Simulation summary

* alpha-quartz SiO2 (P3221), S on O's site next to a vacancy of O, net spin 1 μB at charge -1 and 0 μB at charge -2, in a metastable form at charge -1: HISS (remark: the same atoms are lower as another defect; it has rearranged away from the named sites; this method missed its lab check) (-/2-) CTL above the VBM 7.83 eV, (-/2-) CTL below the CBM 1.14 eV
* anatase TiO$_{2}$ (I4$_{1}$/amd, No. 141), $\mathrm{Re_{Ti}}$: HSE06 hybrid DFT (remark: spin-orbit coupling matters here, and is left out; less sure for a partly filled d or f shell; the host's gap is unsure) (3+/2+) CTL above the VBM 2.36 eV, (3+/2+) CTL below the CBM 1.32 eV, (2+/+) CTL above the VBM 2.78 eV, (2+/+) CTL below the CBM 0.90 eV, (+/0) CTL above the VBM 3.11 eV, (+/0) CTL below the CBM 0.57 eV
* monoclinic HfO$_{2}$ (P2$_{1}$/c, No. 14), $\mathrm{Ag_{Hf}}$: HSE06 hybrid DFT (remark: less sure for a partly filled d or f shell; the host's gap may be too narrow) (-/2-) CTL above the VBM 2.09 eV, (-/2-) CTL below the CBM 3.60 eV, (2-/3-) CTL above the VBM 2.92 eV, (2-/3-) CTL below the CBM 2.76 eV
* α-Al$_{2}$O$_{3}$, $\mathrm{v_{O}}$, in its lowest form at each charge: DD-r²SCAN (remark: not checked against measurements) (+/0) CTL above the VBM 5.23 eV, pressure coefficient of the (+1/0) transition level relative to the valence band maximum -11 meV/GPa, pressure dependence of the (+1/0) level depth below E$_{C}$, d(E$_{C}$ − E$_{T}$)/dP 61 meV/GPa
* bixbyite Y$_{2}$O$_{3}$, $\mathrm{Ti_{Y}}$, on the 8a site with 6 O neighbours at a mean 2.28 Å: DD-RSH-CAM (remark: less sure for a partly filled d or f shell; the host's gap may be too wide; this method missed its lab check) (+/0) CTL above the VBM 4.29 eV, (+/0) CTL below the CBM 2.79 eV
* Au adsorbed on free-standing single-layer InSe: HSE06 hybrid DFT (remark: such values missed their lab check) (+/0) CTL above the VBM 1.34 eV, (+/0) CTL below the CBM 0.93 eV, (+1/0) charge transition level relative to the vacuum level -5.09 eV, (0/-) CTL above the VBM 2.00 eV, (0/-) CTL below the CBM 0.27 eV, (0/-1) charge transition level relative to the vacuum level -4.43 eV
* normal spinel Al$_{2}$MgO$_{4}$, $\mathrm{Cr_{i}}$: HSE06 hybrid DFT (remark: a lower state may be missing; less sure for a partly filled d or f shell; the host's gap may be too narrow; this method missed its lab check) (0/-) CTL above the VBM 6.96 eV, (0/-) CTL below the CBM 0.22 eV
* 2H-MoSe2 (P63/mmc), interstitial B: r²SCAN+rVV10 with HSE06 band edges (remark: a lower state may be missing; a charge may not be stable) (+/0) CTL above the VBM 0.54 eV, (+/0) CTL below the CBM 0.85 eV, (0/-) CTL above the VBM 0.78 eV, (0/-) CTL below the CBM 0.62 eV
* V_Ti point defect in a suspended TiS$_{3}$ monolayer: dielectric-dependent range-separated hybrid r²SCAN (remark: the same atoms are lower as another defect; such values missed their lab check) (0/-) CTL above the VBM 1.03 eV, (0/-) CTL below the CBM 0.48 eV, (0/-1) charge transition level relative to the vacuum level -5.00 eV
* monoclinic Ga$_{2}$O$_{3}$, $\mathrm{Pt_{i}}$: DD-RSH-CAM (remark: a lower state may be missing; spin-orbit coupling matters here, and is left out; less sure for a partly filled d or f shell; the host's gap may be too wide; this method missed its lab check) (4+/2+) CTL above the VBM 2.71 eV, (4+/2+) CTL below the CBM 3.04 eV, (2+/0) CTL above the VBM 3.64 eV, (2+/0) CTL below the CBM 2.11 eV
* extra Co atom in porous OSG (SiCOH) with CH3:Si = 2:3, mean over cells' lowest sites: PBEsol on r²SCAN geometries (remark: not checked against measurements; the glass is a bond-switching model) (2+/+) CTL above the VBM 0.95 eV
* 4H-SiC, $\mathrm{C_{Si}}$-$\mathrm{H_{i}}$, on the hexagonal site of Si, net spin 0 μB at charge +1 and 1 μB at charge 0, in a metastable form at charge +1: HISS (remark: this method missed its lab check) (+/0) CTL above the VBM 1.63 eV, (+/0) CTL below the CBM 2.05 eV
* 2V_S (adjacent, same sublayer) in free-standing monolayer 1T-SnS$_{2}$: rev-vdW-DF2 (remark: such values missed their lab check) (-/2-) CTL above the VBM 2.17 eV, (-/2-) CTL below the CBM -0.69 eV, (-1/-2) charge transition level relative to the vacuum level -4.77 eV
* 2H-MoS2 (P63/mmc), Si on Mo's site: DD-RSH-CAM (0/-) CTL above the VBM 0.31 eV, (0/-) CTL below the CBM 1.15 eV, (-/2-) CTL above the VBM 0.78 eV, (-/2-) CTL below the CBM 0.68 eV
* O-for-Bi substitution in a freestanding monolayer of BiOCl: dielectric-dependent range-separated hybrid r²SCAN (remark: the same atoms are lower as another defect; such values missed their lab check) (2+/0) CTL above the VBM 0.80 eV, (2+/0) CTL below the CBM 4.13 eV, (+2/0) charge transition level relative to the vacuum level -8.01 eV
* GeSi3 (P-4m2), I on Ge's site, an ordered alloy: G₀W₀@r²SCAN + r²SCAN relaxation energies (remark: a charge may not be stable; not converged with the cell's size; not checked against measurements) (2+/+) CTL above the VBM 0.34 eV
* Zr on Cl's site in free-standing monolayer ZrNCl (β): r²SCAN+rVV10 + spin-orbit coupling (remark: depends on the cell's size; a carrier spreads over the cell; such values missed their lab check) (2+/+) CTL above the VBM 1.24 eV, (2+/+) CTL below the CBM 0.95 eV, (+2/+1) charge transition level relative to the vacuum level -5.70 eV
* alpha-GeSe (Pnma, No. 62), $\mathrm{Na_{Ge}}$: r²SCAN+rVV10 with HSE06 band edges + a hydrogenic model with r²SCAN's band mass (remark: this method missed its lab check) (0/-) CTL above the VBM 0.04 eV, (0/-) CTL below the CBM 1.31 eV
* 2H-WS$_{2}$, $\mathrm{Co_{i}}$: r²SCAN+rVV10 with HSE06 band edges (remark: a lower state may be missing; less sure for a partly filled d or f shell) (+/0) CTL above the VBM 0.60 eV, (+/0) CTL below the CBM 0.98 eV, (0/-) CTL above the VBM 0.89 eV, (0/-) CTL below the CBM 0.69 eV
* sinoite (Si$_{2}$ON$_{2}$), $\mathrm{Cr_{Si}}$: r²SCAN with HSE06 band edges (remark: less sure for a partly filled d or f shell; a charge may not be stable; an unsure finite-size correction; the carriers may be the host's own; the host's gap may be too narrow; this method missed its lab check) (2-/3-) CTL above the VBM 6.33 eV, (2-/3-) CTL below the CBM 0.28 eV, (3-/4-) CTL above the VBM 6.44 eV, (3-/4-) CTL below the CBM 0.17 eV
* GeAsSe (Pnna, No. 52), $\mathrm{C_{i}}$: r²SCAN+rVV10 with HSE06 band edges (remark: a lower state may be missing; a charge may not be stable) (0/-) CTL above the VBM 1.65 eV, (0/-) CTL below the CBM 0.62 eV, (-/2-) CTL above the VBM 1.73 eV, (-/2-) CTL below the CBM 0.54 eV
* 2H-MoTe$_{2}$ (P6$_{3}$/mmc, No. 194), $\mathrm{Al_{Mo}}$: r²SCAN+rVV10 with HSE06 band edges (remark: not converged with the cell's size; a charge may not be stable; this method missed its lab check) (+/0) CTL above the VBM 0.29 eV, (+/0) CTL below the CBM 0.90 eV
* extra Cu atom in borophosphosilicate glass at a 3:2:14 ratio of B to P to Si, mean over cells' lowest sites: r2SCAN meta-GGA (remark: not checked against measurements; the glass is a bond-switching model) (2+/+) CTL above the VBM 0.21 eV, (+/-) CTL above the VBM 3.87 eV
* monoclinic ZrO$_{2}$, $\mathrm{As_{O}}$, in its lowest form at each charge: r2SCAN meta-GGA (remark: not checked against measurements) (+/-) CTL above the VBM 2.72 eV, pressure coefficient of the (+1/-1) transition level relative to the valence band maximum -32 meV/GPa, pressure dependence of the (+1/-1) level depth below E$_{C}$, d(E$_{C}$ − E$_{T}$)/dP 32 meV/GPa